Compound; System; Method; Remark; Thermochemical threshold energy at 0 K [eV]
the gas-phase dissociative electron attachment e⁻ + MnO3Cl → MnO2Cl + O⁻; -; r2SCAN-D4//ωB97X-D3(BJ); "not checked against measurements; the double hybrid and the other functionals disagree; a ground state's spin is unsure"; 2.35
gas-phase reaction e + Si(CF3)F2 → CF3⁺ + SiF2 + 2e; -; PBE0-D3(BJ)//ωB97X-D3(BJ); not checked against measurements; 10.56
gas-phase dissociative electron attachment e⁻ + Ir(MeCp)(chd) → Ir(MeCp)⁻ + chd; chd: 1,3-cyclohexadiene; B2GP-PLYP-D3(BJ)//ωB97X-D3(BJ); not checked against measurements; 4.15
electron-impact fragmentation of VO(NH2)3 gas into the cation V(NH2)3⁺ and the atomic anion O⁻; -; ωB97M-V//ωB97X-D3(BJ); "not checked against measurements; unsure, as CCSD(T) disagrees"; 11.47
gas-phase dissociative electron attachment e⁻ + GaMe3(OMe2) → GaMe3⁻ + Me2O; -; B2GP-PLYP-D3(BJ)//ωB97X-D3(BJ); not checked against measurements; 0.75
dissociative attachment process e + SiOF2 → O + SiF2⁻ in the gas phase; -; r2SCAN-D4//ωB97X-D3(BJ); not checked against measurements; 4.92
gas-phase ion-pair formation e⁻ + GeH3(NEtMe) → GeH2(NEtMe)⁺ + H⁻ + e⁻; -; PBE0-D3(BJ)//ωB97X-D3(BJ); not checked against measurements; 9.02
gas-phase dissociative ionization e⁻ + PH2(NEt2) → PH2⁺ + NEt2 + 2 e⁻; -; r2SCAN-D4//ωB97X-D3(BJ); not checked against measurements; 12.57
dissociative ionization of gas-phase CHF2CH2 by electron impact to give C2H3F⁺ + F + 2e⁻; parent molecule: 2,2-difluoroethyl radical; B2GP-PLYP-D3(BJ)//ωB97X-D3(BJ); not checked against measurements; 12.38
dissociative attachment process e + Si(O)HBr → O + SiHBr⁻ in the gas phase; -; CCSD(T)//ωB97X-D3(BJ); not checked against measurements; 4.69
reaction NiHF(g) + e⁻ → NiH(g) + F⁻(g); -; B2GP-PLYP-D3(BJ)//ωB97X-D3(BJ); "not checked against measurements; spin-contaminated"; 1.39
breakup of a free In(SH) molecule into atomic indium and SH⁻ on electron capture; -; r2SCAN-D4//ωB97X-D3(BJ); not checked against measurements; 1.00
the gas-phase dissociative electron attachment e⁻ + OsCl3 → OsCl2 + Cl⁻; -; B2GP-PLYP-D3(BJ)//ωB97X-D3(BJ); not checked against measurements; -0.39
dissociative ionization of gas-phase MnO3 by electron impact to give MnO2⁺ + O + 2e⁻; -; PBE0-D3(BJ)//ωB97X-D3(BJ); "not checked against measurements; the double hybrid and the other functionals disagree; a ground state's spin is unsure"; 13.81
dipolar dissociation (DD) channel e⁻ + MgI(NH2) → [NH2]⁻ + [MgI]⁺ + e⁻ (gas phase); -; ωB97M-V//ωB97X-D3(BJ); not checked against measurements; 10.27
the gas-phase dissociative electron attachment e⁻ + Ti(vinyl)Cl3 → TiCl3 + C2H3⁻; -; PBE0-D3(BJ)//ωB97X-D3(BJ); not checked against measurements; 1.95
gas-phase dissociative attachment (e + Zn(SiH3)2 → SiH3⁻ + Zn(SiH3)); -; r2SCAN-D4//ωB97X-D3(BJ); not checked against measurements; 1.42
electron-impact fragmentation of As(O)H gas into the cation AsO⁺ and the atomic anion H⁻; -; ωB97M-V//ωB97X-D3(BJ); not checked against measurements; 10.04
gas-phase ion-pair formation e⁻ + Si(O)HMe → SiHMe⁺ + O⁻ + e⁻; -; B2GP-PLYP-D3(BJ)//ωB97X-D3(BJ); not checked against measurements; 13.31
gas-phase dissociative ionization e⁻ + BCl2(OtBu) → BCl(OtBu) + Cl⁺ + 2 e⁻; -; B2GP-PLYP-D3(BJ)//ωB97X-D3(BJ); not checked against measurements; 17.88
gas-phase EI fragmentation pathway GeF2 + e⁻ → GeF + F⁺ + 2e⁻; -; B2GP-PLYP-D3(BJ)//ωB97X-D3(BJ); not checked against measurements; 23.00
gas-phase ion-pair formation e⁻ + 1-C6H12 → CH2CHCH2CH2⁺ (rearranged) + C2H5⁻ + e⁻; parent molecule: 1-hexene; ωB97M-V//ωB97X-D3(BJ); not checked against measurements; 10.53
ionizing electron–MoH(CO)5 collision in the gas phase that yields the MoH(CO)4 cation, a neutral CO fragment and 2 free electrons; -; r2SCAN-D4//ωB97X-D3(BJ); not checked against measurements; 9.04
dissociative attachment process e + CFCl2I → Cl + CFClI⁻ in the gas phase; -; ωB97M-V//ωB97X-D3(BJ); not checked against measurements; 0.89
the gas-phase ion-pair formation e⁻ + Ta(OMe) → Ta⁺ + OCH3⁻ + e⁻; -; r2SCAN-D4//ωB97X-D3(BJ); "not checked against measurements; an atom's spin-orbit lowering may be too small"; 10.15
the gas-phase dissociative electron attachment e⁻ + Mo(iPrCp)2H → Mo(iPrCp)H + iPrCp⁻; -; B2GP-PLYP-D3(BJ)//ωB97X-D3(BJ); "not checked against measurements; a ground state's spin is unsure"; 3.53
dissociative ionization of gas-phase PtBr(CO) by electron impact to give Pt(CO)⁺ + Br + 2e⁻; -; r2SCAN-D4//ωB97X-D3(BJ); not checked against measurements; 12.14
capture of a free electron by vapor-phase Al(CF3)3 with dissociation to Al(CF3)2⁻ + CF3; -; B2GP-PLYP-D3(BJ)//ωB97X-D3(BJ); not checked against measurements; 0.56
gas-phase dissociative electron attachment e⁻ + Ir(CO)(PMe3) → Ir(PMe3)⁻ + CO; -; ωB97M-V//ωB97X-D3(BJ); "not checked against measurements; includes a large, rough spin-orbit shift; a ground state's spin is unsure"; 2.40
the gas-phase dissociative electron attachment e⁻ + InHF2 → InF2 + H⁻; -; B2GP-PLYP-D3(BJ)//ωB97X-D3(BJ); not checked against measurements; 2.31
electron-impact fragmentation of TaCl3Br gas into the cation TaCl3⁺ and the atomic anion Br⁻; -; r2SCAN-D4//ωB97X-D3(BJ); not checked against measurements; 7.95
reaction SbH2(CH=CH2)(g) + e⁻ → SbH2⁻(g) + C2H3(g); -; ωB97M-V//ωB97X-D3(BJ); not checked against measurements; 1.41